r²SCAN+rVV10 on r²SCAN geometries run on hydroxylated monoclinic HfO2(001), with 7.6 bridging OH per nm², then modified (OH replaced by Br: 5.7 per nm²), recoil ejection of HfBr from the surface, collective outward-normal kick to HfBr including bridging ligands, 4 Hf-O, 1 Hf-Br and 1 Br-Hf surface bonds, Hf 2.67 Å below the highest atom, 1.06 nm² cell, 0 K (remark: not checked against measurements) finished: frozen-atom removal energy (to take neutral HfBr far away with every atom frozen) = 19.26 eV